Calculated properties

transition-state theory on optB88-vdW//r2SCAN+rVV10 gives the reaction MoO2Cl2 → MoO2Cl* + Cl* at a full inhibitor layer of (dimethylamino)trimethylsilane (bound by SiMe3(NMe2) + F* → C2H6N* + SiC3H9F; 2.5 per nm²), less one molecule per cell, on a-HfO$_{2}$ with 6.7 F/nm² (in-plane cell area 1.19 nm², pressure of the gas 10 Pa) (remark: not checked against measurements; one patch of a glass that a learned potential made; the slab has a lower form; with estimated vibrations) a log10 of the rate constant from the adsorbed state in s⁻¹ at 400 °C of 6.4.